When thermal atomic layer deposition of TiSi₂ on the Si-terminated (111) surface of C54-TiSi₂ by sequential exposure to TiI₄, SiHCl₃ and H₂ (doses: 10 Pa for 2 s then 100 Pa for 10 s then 100 Pa for 10 s, with 5 s purges) is calculated with a mean-field microkinetic model on r2SCAN+rVV10//rev-vdW-DF2 (worse than guessing on published processes) (remark: this model missed its lab check; saturation is unsure, as dense layers rebuild the surface; etching; that may be false, as this functional puts deposition too far uphill), the net Si gain per ALD cycle at a substrate temperature of 300 °C is -0.39 atoms/nm² and the net Ti gain per ALD cycle at a substrate temperature of 300 °C is -0.19 atoms/nm².